DFT results

Within r²SCAN, cubic CuSeS [P213, cubic] is found to have a ratio of the second-greatest to the greatest of the three principal plasma energies of 1, a transmittance of daylight through a film 10 nm thick of 66 %, a plasmonic quality −ε1/ε2 at 633 nm of 0.00, a reflectance at 633 nm of 11 %, a contrast of the reflectance between polarisations at 633 nm of 0 points and a redness a* less yellowness b* of 9.0.
Within r²SCAN, Y5Ge2Te2 [Cmce] is found to have a ratio of the second-greatest to the greatest of the three principal plasma energies of 0.98, a share of sunlight that a flat surface absorbs of 56 %, a transmittance of daylight through a film 200 nm thick of 0.00 %, a plasmonic quality −ε1/ε2 at 555 nm of 0.00, a reflectance at 555 nm of 38 % and a contrast of the reflectance between polarisations at 555 nm of 3 points.
δ1-MoN was studied in r2SCAN+rVV10, where its ratio of the second-greatest to the greatest of the three principal plasma energies equals 0.86, its share of sunlight that a flat surface absorbs equals 33 %, its transmittance of daylight through a film 10 nm thick equals 54 %, its plasmonic quality −ε1/ε2 at 633 nm equals 1.31, its reflectance at 633 nm equals 65 % and its contrast of the reflectance between polarisations at 633 nm equals 23 points.
Within r²SCAN, Hf4C3Cl2 [P-3m1] is found to have a ratio of the second-greatest to the greatest of the three principal plasma energies of 1, a share of sunlight that a flat surface absorbs of 55 %, a transmittance of daylight through a film 200 nm thick of 0.00 %, a plasmonic quality −ε1/ε2 at 555 nm of 0.00, a reflectance at 555 nm of 25 % and a contrast of the reflectance between polarisations at 555 nm of 33 points.
tetragonal Pd4ZnAl3 intermetallic [I4/mmm, tetragonal] was studied in r²SCAN, where its ratio of the second-greatest to the greatest of the three principal plasma energies equals 1, its share of sunlight that a flat surface absorbs equals 23 %, its transmittance of daylight through a film 10 nm thick equals 68 %, its plasmonic quality −ε1/ε2 at 800 nm equals 8.39, its reflectance at 800 nm equals 95 % and its contrast of the reflectance between polarisations at 800 nm equals 0 points.
Within r²SCAN, hexagonal AlZr8N7 (aluminum zirconium nitride) [P63/mmc, hexagonal] is found to have a ratio of the second-greatest to the greatest of the three principal plasma energies of 1, a share of sunlight that a flat surface absorbs of 28 %, a transmittance of daylight through a film 10 nm thick of 41 %, a plasmonic quality −ε1/ε2 at 800 nm of 1.88, a reflectance at 800 nm of 83 % and a contrast of the reflectance between polarisations at 800 nm of 15 points.
Within r²SCAN, orthorhombic In5Ga2 intermetallic [Ibam, orthorhombic] is found to have a ratio of the second-greatest to the greatest of the three principal plasma energies of 0.91, a share of sunlight that a flat surface absorbs of 10 %, a transmittance of daylight through a film 10 nm thick of 13 %, a plasmonic quality −ε1/ε2 at 633 nm of 2.46, a reflectance at 633 nm of 90 % and a contrast of the reflectance between polarisations at 633 nm of 1 points.
tetragonal SnSb2 (tin antimonide) [P4/nmm, tetragonal] was studied in r2SCAN+rVV10, where its ratio of the second-greatest to the greatest of the three principal plasma energies equals 0.76, its share of sunlight that a flat surface absorbs equals 12 %, its transmittance of daylight through a film 10 nm thick equals 16 %, its plasmonic quality −ε1/ε2 at 633 nm equals 2.18, its reflectance at 633 nm equals 88 % and its contrast of the reflectance between polarisations at 633 nm equals 1 points.
tetragonal ZnGa intermetallic [I41md, tetragonal] was studied in r²SCAN, where its ratio of the second-greatest to the greatest of the three principal plasma energies equals 1, its share of sunlight that a flat surface absorbs equals 19 %, its transmittance of daylight through a film 10 nm thick equals 8 %, its plasmonic quality −ε1/ε2 at 633 nm equals 0.77, its reflectance at 633 nm equals 78 % and its contrast of the reflectance between polarisations at 633 nm equals 15 points.
Within r²SCAN, ReB [P-6m2] is found to have a ratio of the second-greatest to the greatest of the three principal plasma energies of 0.78, a share of sunlight that a flat surface absorbs of 43 %, a transmittance of daylight through a film 10 nm thick of 25 %, a plasmonic quality −ε1/ε2 at 633 nm of 0.19, a reflectance at 633 nm of 62 % and a contrast of the reflectance between polarisations at 633 nm of 14 points.
hexagonal Ho3MgBi5 intermetallic [P63/mcm, hexagonal] was studied in r²SCAN, where its ratio of the second-greatest to the greatest of the three principal plasma energies equals 0.72, its share of sunlight that a flat surface absorbs equals 44 %, its transmittance of daylight through a film 10 nm thick equals 21 %, its plasmonic quality −ε1/ε2 at 633 nm equals 0.00, its reflectance at 633 nm equals 55 % and its contrast of the reflectance between polarisations at 633 nm equals 4 points.
monoclinic PtAuTe4 (platinum gold telluride) [P2/m, monoclinic] was studied in r2SCAN+rVV10, where its ratio of the second-greatest to the greatest of the three principal plasma energies equals 0.99, its share of sunlight that a flat surface absorbs equals 32 %, its transmittance of daylight through a film 10 nm thick equals 19 %, its plasmonic quality −ε1/ε2 at 633 nm equals 0.57, its reflectance at 633 nm equals 70 % and its contrast of the reflectance between polarisations at 633 nm equals 4 points.
Within r²SCAN, TiTaRe2 [Fm-3m] is found to have a ratio of the second-greatest to the greatest of the three principal plasma energies of 1, a share of sunlight that a flat surface absorbs of 42 %, a transmittance of daylight through a film 10 nm thick of 23 %, a plasmonic quality −ε1/ε2 at 633 nm of 0.00, a reflectance at 633 nm of 49 % and a contrast of the reflectance between polarisations at 633 nm of 0 points.
Within r²SCAN, Ba2RhCd [P21/m] is found to have a ratio of the second-greatest to the greatest of the three principal plasma energies of 0.96, a share of sunlight that a flat surface absorbs of 47 %, a transmittance of daylight through a film 10 nm thick of 27 %, a plasmonic quality −ε1/ε2 at 633 nm of 0.00, a reflectance at 633 nm of 49 % and a contrast of the reflectance between polarisations at 633 nm of 12 points.
SrCuPF [P4/nmm] was studied in r2SCAN+rVV10, where its ratio of the second-greatest to the greatest of the three principal plasma energies equals 1, its share of sunlight that a flat surface absorbs equals 66 %, its transmittance of daylight through a film 10 nm thick equals 41 %, its plasmonic quality −ε1/ε2 at 1064 nm equals 0.00, its reflectance at 1064 nm equals 25 % and its contrast of the reflectance between polarisations at 1064 nm equals 30 points.
Within r2SCAN+rVV10, cubic Rb8HfS4 (rubidium hafnium sulfide) [F-43m, cubic] (remark: only rough, in a semimetal) is found to have a ratio of the second-greatest to the greatest of the three principal plasma energies of 1.